With r2SCAN+D3(BJ)-ATM, we obtain for rhombohedral Cd2Zn5Se7 [R3m, No. 160] (remark: doubtful: it includes the strain energy of another functional's geometry) a formation energy of -0.78 eV per atom.